crystal  symmetry  case  functional  remark  result
Al2Co5SiB2  P4/mbm  -  r²SCAN  -  boron 2p occupation number per atom 2.7; barycentre of the filled part of the B 2p band referenced to the Fermi energy -5.22 eV
WLiKS4  P21/m  -  r²SCAN+rVV10  -  VB1–VB2 splitting 0.17 eV
NiCa  Cmcm  -  r²SCAN  -  E_form -0.07 eV/atom
ScFeRhIr  F-43m  -  r²SCAN  -  net magnetization 1.18 μB per atom
AlIn2YSe6  C2/c  -  r²SCAN+rVV10  -  E_form -1.06 eV/atom
OsPa3Cs2O12  R-3m  -  r²SCAN  -  cesium 5p occupation number per atom 6.0; barycentre of the filled part of the Cs 5p band referenced to the Fermi energy -8.18 eV; protactinium 6d occupation number per atom 1.6; barycentre of the filled part of the Pa 6d band referenced to the Fermi energy -4.03 eV; protactinium 5f occupation number per atom 1.5; barycentre of the filled part of the Pa 5f band referenced to the Fermi energy -2.84 eV
Na2Er2O7B2  P21/c  -  r²SCAN  4f levels left out  computed energy band gap 5.09 eV
Au3Pd3Ti2  R32  -  r²SCAN  -  real part ε1 of the complex permittivity for 633 nm light 3.8; ε″(633 nm) 19
C32H30N4O4  P-1  -  r²SCAN+rVV10 shifted to the HSE06 gap  -  refractive index at 589 nm at 36° to the c axis 1.68; 589 nm refractive index along an indicatrix axis inclined at 50° to b 1.75; refractive index for 589 nm light polarised at an angle of 28° to the a-axis 1.79
Sb3Se4  C2/m  -  r²SCAN+rVV10  -  ε2^inter(0.5 eV) 9.3; ε2^inter(0.75 eV) 9.4; ε2^inter(1 eV) 13; ε2^inter(1.25 eV) 29; ε2^inter(1.5 eV) 34; ε2^inter(2 eV) 28
Ir2Ni8Co  C2/m  -  r²SCAN  -  mean Bader effective charge QB of Co 0.24 e; mean Bader effective charge QB of Ni 0.07 e; mean Bader effective charge QB of Ir -0.41 e
LaRhGa4Ge2  P4/mmm  -  r²SCAN  -  DOS at the Fermi level 0.29 per eV per atom
Zn2Cu2MgSr  P-3m1  -  r²SCAN  -  Drude plasma energy ħΩ_p 5.87 eV; root-mean-square Fermi velocity 8.04 ×10⁵ m/s; product of electrical resistivity ρ and carrier mean free path λ 12.3 ×10⁻¹⁶ Ω m²; plasma frequency along the direction where it is lowest 3.39 eV; largest principal plasma frequency 6.78 eV; ρλ along the most favorable axis 9.60 ×10⁻¹⁶ Ω m²
Ga6IrCoBa2  R-3m  193Ir Mössbauer effect  r²SCAN  -  Ir isomer shift δ (vs. Ir metal) 0.07 mm/s
Co2BaGe2  I4/mmm  -  r²SCAN  -  ρλ along the worst axis 46.2 ×10⁻¹⁶ Ω m²
AgCeKTe4  Pmmn  -  r²SCAN+rVV10  -  unsigned on-site spin magnetic moment (Ce, w/ SOC) 0.95 μB
SnNi2Ho6  Immm  -  r²SCAN  -  holmium 5d occupation number per atom 2.1; barycentre of the filled part of the Ho 5d band referenced to the Fermi energy -1.71 eV; nickel 3d occupation number per atom 8.8; barycentre of the filled part of the Ni 3d band referenced to the Fermi energy -2.17 eV; tin 5s occupation number per atom 1.4; barycentre of the filled part of the Sn 5s band referenced to the Fermi energy -7.86 eV
AuPd5Fe4  P4/mmm  -  r²SCAN  -  lightness in the CIE L*a*b* color space 82; CIELAB red-green coordinate a* 1; b* (CIELAB color) 3; C* 3
Pt2CuIn4  R-3m  -  r²SCAN  -  Pt 5d PDOS at EF (states/eV/Pt atom) 0.24; Cu 3d PDOS at EF (states/eV/Cu atom) 0.096; In 5s PDOS at EF (states/eV/In atom) 0.090; In 5p PDOS at EF (states/eV/In atom) 0.42
ordered WTe0.5Se1.5  P3m1  -  r²SCAN+rVV10  -  E_form -0.46 eV/atom
GaSc2Sb  Cmcm  -  r²SCAN  -  scandium 3d occupation number per atom 1.8; barycentre of the filled part of the Sc 3d band referenced to the Fermi energy -1.87 eV; gallium 4s occupation number per atom 1.2; barycentre of the filled part of the Ga 4s band referenced to the Fermi energy -6.35 eV; gallium 4p occupation number per atom 2.6; barycentre of the filled part of the Ga 4p band referenced to the Fermi energy -2.18 eV
Pd9Cu3B5  P-62m  -  r²SCAN  -  Drude plasma energy ħΩ_p 3.26 eV; root-mean-square Fermi velocity 4.50 ×10⁵ m/s; product of electrical resistivity ρ and carrier mean free path λ 22.4 ×10⁻¹⁶ Ω m²; plasma frequency along the direction where it is lowest 2.48 eV; largest principal plasma frequency 4.42 eV; ρλ along the most favorable axis 12.0 ×10⁻¹⁶ Ω m²
AgBSe2  Pna21  -  r²SCAN shifted to the HSE06 gap  -  long-wavelength limit of the optical refractive index n∞ 2.74; ε∞ 7.52; index of refraction at 589 nm 2.95; birefringence Δn at long wavelengths 0.052; birefringence at 589 nm 0.061; lowest photon energy with direct absorption coefficient α_dir ≥ 1 μm⁻¹ 2.97 eV
Cs3VCl6·4H2O  Immm  -  r²SCAN+U  -  Curie–Weiss temperature -0.42 K